First-principles data

wurtzite gallium nitride (P6₃mc), Sn_Ga defect, +1 charge state, 1 × 10²⁰ defects per cm³, excluding phonon scattering by free carriers
functional: HSE06 (partly with r²SCAN force constants) + T-matrix and Boltzmann transport
remark: the same calculation in r2SCAN missed its lab check on dopants that give free carriers
mean phonon-defect scattering rate from the mass change alone (1 THz): 0.023 ns⁻¹
mean phonon-defect scattering rate from the mass change alone (1.5 THz): 0.13 ns⁻¹
mean phonon-defect scattering rate from the mass change alone (2 THz): 0.48 ns⁻¹
mean phonon-defect scattering rate from the mass change alone (3 THz): 4.4 ns⁻¹
mean phonon-defect scattering rate from the mass change alone (4 THz): 37 ns⁻¹
mean phonon-defect scattering rate from the mass change alone (6 THz): 22 ns⁻¹

4H-SiC (P63mc), Hf on C's site, 4H polytype, hexagonal (h) C site, charge +2, Hf relaxed off the site, like an interstitial beside a vacancy, no free-carrier scattering, 1e20 defects/cm³
functional: PBEsol (partly with r²SCAN force constants) + T-matrix and Boltzmann transport
remark: the same calculation in r2SCAN missed its lab check on dopants that give free carriers; from a small supercell, whose images affect the defect strongly
mean phonon-defect scattering rate from the mass change alone (2 THz): 4.8 ns⁻¹
mean phonon-defect scattering rate from the mass change alone (3 THz): 64 ns⁻¹
mean phonon-defect scattering rate from the mass change alone (4 THz): 730 ns⁻¹
mean phonon-defect scattering rate from the mass change alone (6 THz): 110 ns⁻¹
mean phonon-defect scattering rate from the mass change alone (8 THz): 62 ns⁻¹
mean phonon-defect scattering rate from the mass change alone (12 THz): 88 ns⁻¹

rutile tin dioxide, Mo_Sn defect, +2 charge state, 1 × 10²⁰ defects per cm³, excluding phonon scattering by free carriers
functional: PBEsol (partly with r²SCAN force constants) + T-matrix and Boltzmann transport
remark: the same calculation in r2SCAN missed its lab check on dopants that give free carriers; the change in the bonds probably reaches beyond the atoms calculated
mean phonon-defect scattering rate from the mass change alone (1.5 THz): 0.037 ns⁻¹
mean phonon-defect scattering rate from the mass change alone (2 THz): 0.14 ns⁻¹
mean phonon-defect scattering rate from the mass change alone (3 THz): 1.6 ns⁻¹
mean phonon-defect scattering rate from the mass change alone (4 THz): 4.7 ns⁻¹
mean phonon-defect scattering rate from the mass change alone (6 THz): 3.9 ns⁻¹
mean phonon-defect scattering rate from the mass change alone (8 THz): 6.0 ns⁻¹

cubic gallium antimonide, Zn_Ga defect, -1 charge state, 1 × 10²⁰ defects per cm³, excluding phonon scattering by free carriers
functional: HSE06 (partly with r²SCAN force constants) + T-matrix and Boltzmann transport
remark: the same calculation in r2SCAN missed its lab check on dopants that give free carriers
mean phonon-defect scattering rate from the mass change alone (0.5 THz): 6.5e-05 ns⁻¹
mean phonon-defect scattering rate from the mass change alone (1 THz): 0.0015 ns⁻¹
mean phonon-defect scattering rate from the mass change alone (1.5 THz): 0.023 ns⁻¹
mean phonon-defect scattering rate from the mass change alone (2 THz): 0.11 ns⁻¹
mean phonon-defect scattering rate from the mass change alone (3 THz): 0.024 ns⁻¹

C (carbon) (No. 227), substitutional manganese, q = -1, defect density 1×10²⁰ cm⁻³, without phonon-carrier scattering
functional: PBEsol (partly with r²SCAN force constants) + T-matrix and Boltzmann transport
remark: the same calculation in r2SCAN missed its lab check on dopants that give free carriers; from a small supercell, whose images affect the defect strongly
mean phonon-defect scattering rate from the mass change alone (4 THz): 0.73 ns⁻¹
mean phonon-defect scattering rate from the mass change alone (6 THz): 5.4 ns⁻¹
mean phonon-defect scattering rate from the mass change alone (8 THz): 35 ns⁻¹
mean phonon-defect scattering rate from the mass change alone (12 THz): 330 ns⁻¹
mean phonon-defect scattering rate from the mass change alone (16 THz): 84 ns⁻¹
mean phonon-defect scattering rate from the mass change alone (24 THz): 76 ns⁻¹

beta-Si3N4 (P63/m), Zn on Si's site, charge -2, no free-carrier scattering, 1e20 defects/cm³
functional: HSE06 (partly with r²SCAN force constants) + T-matrix and Boltzmann transport
remark: the same calculation in r2SCAN missed its lab check on dopants that give free carriers; this method makes the pure crystal's conductivity far too high
mean phonon-defect scattering rate from the mass change alone (2 THz): 0.25 ns⁻¹
mean phonon-defect scattering rate from the mass change alone (3 THz): 2.0 ns⁻¹
mean phonon-defect scattering rate from the mass change alone (4 THz): 5.9 ns⁻¹
mean phonon-defect scattering rate from the mass change alone (6 THz): 58 ns⁻¹
mean phonon-defect scattering rate from the mass change alone (8 THz): 64 ns⁻¹
mean phonon-defect scattering rate from the mass change alone (12 THz): 44 ns⁻¹

wurtzite zinc oxide (P6₃mc), Ca_Zn defect, charge state 0, 1×10²⁰ defects per cm³
functional: PBEsol (partly with r²SCAN force constants) + T-matrix and Boltzmann transport
remark: the same calculation in r2SCAN missed its lab check; the longest shear waves are probably too slow
mean phonon-defect scattering rate from the mass change alone (0.5 THz): 0.0019 ns⁻¹
mean phonon-defect scattering rate from the mass change alone (1 THz): 0.028 ns⁻¹

zincblende gallium arsenide, N_As defect, charge state 0, 1×10²⁰ defects per cm³
functional: HSE06 (partly with r²SCAN force constants) + T-matrix and Boltzmann transport
remark: the same calculation in r2SCAN missed its lab check
mean phonon-defect scattering rate from the mass change alone (0.5 THz): 0.0077 ns⁻¹
mean phonon-defect scattering rate from the mass change alone (1 THz): 0.13 ns⁻¹
mean phonon-defect scattering rate from the mass change alone (1.5 THz): 0.74 ns⁻¹
mean phonon-defect scattering rate from the mass change alone (2 THz): 3.8 ns⁻¹
mean phonon-defect scattering rate from the mass change alone (3 THz): 21 ns⁻¹
mean phonon-defect scattering rate from the mass change alone (4 THz): 7.1 ns⁻¹

α-alumina (R-3c), Ga_Al defect, q = -2, Ga relaxed off-site, no electron–phonon scattering, defect density 1e20 cm⁻³
functional: r²SCAN + T-matrix and Boltzmann transport
remark: this method missed its lab check on dopants that give free carriers
mean phonon-defect scattering rate from the mass change alone (2 THz): 0.21 ns⁻¹
mean phonon-defect scattering rate from the mass change alone (3 THz): 1.4 ns⁻¹
mean phonon-defect scattering rate from the mass change alone (4 THz): 6.7 ns⁻¹
mean phonon-defect scattering rate from the mass change alone (6 THz): 120 ns⁻¹
mean phonon-defect scattering rate from the mass change alone (8 THz): 87 ns⁻¹
mean phonon-defect scattering rate from the mass change alone (12 THz): 39 ns⁻¹

alpha-Ga2O3 (R-3c), As on Ga's site, neutral, 1e20 defects/cm³
functional: HSE06 (partly with r²SCAN force constants) + T-matrix and Boltzmann transport
remark: the same calculation in r2SCAN missed its lab check
mean phonon-defect scattering rate from the mass change alone (1.5 THz): 0.0015 ns⁻¹
mean phonon-defect scattering rate from the mass change alone (2 THz): 0.0054 ns⁻¹
mean phonon-defect scattering rate from the mass change alone (3 THz): 0.044 ns⁻¹
mean phonon-defect scattering rate from the mass change alone (4 THz): 0.33 ns⁻¹
mean phonon-defect scattering rate from the mass change alone (6 THz): 0.51 ns⁻¹
mean phonon-defect scattering rate from the mass change alone (8 THz): 0.65 ns⁻¹

zincblende aluminum arsenide (F-43m), C_Al defect, +1 charge state, 1 × 10²⁰ defects per cm³, excluding phonon scattering by free carriers
functional: PBEsol (partly with r²SCAN force constants) + T-matrix and Boltzmann transport
remark: the same calculation in r2SCAN missed its lab check on dopants that give free carriers
mean phonon-defect scattering rate from the mass change alone (0.5 THz): 0.00078 ns⁻¹
mean phonon-defect scattering rate from the mass change alone (1 THz): 0.014 ns⁻¹
mean phonon-defect scattering rate from the mass change alone (1.5 THz): 0.088 ns⁻¹
mean phonon-defect scattering rate from the mass change alone (2 THz): 0.47 ns⁻¹
mean phonon-defect scattering rate from the mass change alone (3 THz): 3.9 ns⁻¹
mean phonon-defect scattering rate from the mass change alone (4 THz): 4.8 ns⁻¹

zincblende indium phosphide, Au_In defect, neutral defect with 2 unpaired electrons, concentration 1 × 10²⁰ cm⁻³
functional: r²SCAN + T-matrix and Boltzmann transport
remark: this method missed its lab check; leaves out scattering by the defect's spin or reorientation; sensitive to a small gap between the defect's levels
mean phonon-defect scattering rate from the mass change alone (0.5 THz): 0.029 ns⁻¹
mean phonon-defect scattering rate from the mass change alone (1 THz): 0.91 ns⁻¹
mean phonon-defect scattering rate from the mass change alone (1.5 THz): 24 ns⁻¹
mean phonon-defect scattering rate from the mass change alone (2 THz): 23 ns⁻¹
mean phonon-defect scattering rate from the mass change alone (3 THz): 13 ns⁻¹